Crystal	Symmetry	System	Method	Remark	Defect formation energy [eV]
tetragonal YSc2AlC	P4/mmm	neutral Y vacancy, 30-atom simulation cell, with respect to the elemental phases	r²SCAN+SOC	-	4.83
orthorhombic Rb2PdSSe	Imm2	neutral Rb vacancy, 35-atom simulation cell, with respect to the elemental phases	r2SCAN meta-GGA	-	2.56
rhombohedral RbPt2Se3	R-3m	neutral Se vacancy, 24-atom simulation cell, with respect to the elemental phases	DFT-LDA	doubtful: it includes the strain energy of another functional's geometry	2.91
rhombohedral MgY2SiO6	R-3	neutral Si vacancy, 40-atom simulation cell, with respect to the elemental phases	HSE06 hybrid DFT	doubtful: it includes the strain energy of another functional's geometry	15.92
orthorhombic Ti2WMoTe8	Pmm2	neutral Li interstitial defect, 24-atom simulation cell, with respect to the elemental phases	r²SCAN-L	doubtful: it includes the strain energy of another functional's geometry	-1.26
cubic Ti3HfCN3	Pm-3m	neutral N interstitial, 32-atom simulation cell, with respect to the elemental phases	SevenNet-0 (machine-learned potential)	-	1.45
monoclinic KFeCr2O8	C2/m	neutral Cr interstitial, 36-atom simulation cell, with respect to the elemental phases	r2SCAN meta-GGA	not the ground state; doubtful	-1.64
tetragonal Ta2CuAl5	P4/mmm	neutral Cu-on-Ta antisite defect (next to 8 Al and 4 Cu), 32-atom simulation cell, with respect to the elemental phases	HSE06 hybrid DFT	doubtful: it includes the strain energy of another functional's geometry	0.24
tetragonal CaAu2Ge2	I4/mmm	neutral Ca-on-Au antisite defect, 25-atom simulation cell, with respect to the elemental phases	r²SCAN+SOC	doubtful: it includes the strain energy of another functional's geometry	-0.48
triclinic In7GaAsSb7	P1	neutral In vacancy (site 1 of 7), 48-atom simulation cell, with respect to the elemental phases	r2SCAN meta-GGA	doubtful: it includes the strain energy of another functional's geometry	2.50
monoclinic Zn3AsBr2I	Pm	neutral Br vacancy (3-fold site), 28-atom simulation cell, with respect to the elemental phases	PET-MAD-S 1.6 (machine-learned potential)	-	3.15
cubic HfFe5	F-43m	neutral Hf-on-Fe antisite defect (16-fold site), 24-atom supercell, Fe-rich conditions	HSE06 hybrid DFT	doubtful: it includes the strain energy of another functional's geometry	0.42
monoclinic Ti3SiO8	P2/m	neutral Ti vacancy (site 1 of 2), 48-atom simulation cell, with respect to the elemental phases	optPBE-vdW	doubtful: it includes the strain energy of another functional's geometry	14.15
tetragonal Mg5LaY2	I4/mmm	neutral La-on-Y antisite defect, 40-atom simulation cell, with respect to the elemental phases	DFT-LDA	doubtful: it includes the strain energy of another functional's geometry	0.02
orthorhombic Ga7AlSb8	Pmm2	neutral Al-on-Ga antisite defect (site 3 of 5), 32-atom simulation cell, with respect to the elemental phases	r²SCAN+D3(BJ)-ATM	-	-0.02
monoclinic Zn6S5Se	C2	neutral Se-on-S antisite defect (site 3 of 3), 36-atom simulation cell, with respect to the elemental phases	DFT (PBEsol)	-	0.36
tetragonal CoAl5	I4/mcm	neutral Al-on-Co antisite defect, 24-atom supercell, Co-rich conditions	DFT-LDA	doubtful: it includes the strain energy of another functional's geometry	3.26
tetragonal HfTi5C3N3	P4mm	neutral C vacancy (site 3 of 3), 48-atom simulation cell, with respect to the elemental phases	HSE06 hybrid DFT	doubtful: it includes the strain energy of another functional's geometry	1.05
trigonal Zr3Ti3Ge2Si	P31m	neutral Ti vacancy, 27-atom simulation cell, with respect to the elemental phases	r²SCAN+D3(BJ)-ATM	-	3.30
Heusler NbCo2Al	Fm-3m	neutral Al vacancy, 32-atom simulation cell, with respect to the elemental phases	PET-OMat-S (machine-learned potential)	-	3.36
monoclinic Zr2Ta2MoC5	C2/m	neutral C interstitial, 30-atom simulation cell, with respect to the elemental phases	DFT (PBEsol)	-	3.21
trigonal NbWSi3C5	P3m1	neutral C vacancy (site 4 of 5), 40-atom simulation cell, with respect to the elemental phases	DFT (PBEsol)	-	0.05
Ca3Au9Sn2	C2/m	neutral Au-on-Sn antisite, 28-atom cell, from the pure elements	PET-OMat-S (machine-learned potential)	-	0.26
monoclinic BaCuCrTe3	P21/m	neutral Te interstitial, 24-atom simulation cell, with respect to the elemental phases	DFT (PBEsol)	-	0.84
InGa7As2Sb6	P1	neutral Sb vacancy (site 2 of 6), 32-atom cell, from the pure elements	PET-MAD-S 1.6 (machine-learned potential)	-	3.51
tetragonal Sc2TiPt9	P4/mmm	neutral Sc vacancy, 24-atom simulation cell, with respect to the elemental phases	r2SCAN meta-GGA	-	5.41
trigonal HfNi2As2	P-3m1	neutral Hf vacancy, 30-atom simulation cell, with respect to the elemental phases	DFT (PBEsol)	-	3.13
rhombohedral Hf4O	R-3	neutral N interstitial defect, 30-atom supercell, O-rich conditions	TM	doubtful: it includes the strain energy of another functional's geometry	-3.95
orthorhombic TaNbW2	Pmmm	neutral Ta vacancy, 32-atom simulation cell, with respect to the elemental phases	DFT (PBEsol)	-	3.88
orthorhombic CsB3H8	Cmcm	neutral B vacancy (3-fold site), 72-atom simulation cell, with respect to the elemental phases	SevenNet-0+D3(BJ) (machine-learned potential)	doubtful: a label or description may not fit the structure that was computed	0.73
tetragonal NaZnSb	P4/nmm	neutral Na interstitial, biaxially strained by -1.5% in the (001) plane, supercell of 24 atoms, pure-element chemical potentials	DFT-LDA	doubtful: it includes the strain energy of another functional's geometry	0.79
monoclinic La4InCl5	C2/m	neutral Cl vacancy (site 2 of 3), 30-atom simulation cell, with respect to the elemental phases	HSE06 hybrid DFT	doubtful: it includes the strain energy of another functional's geometry	4.19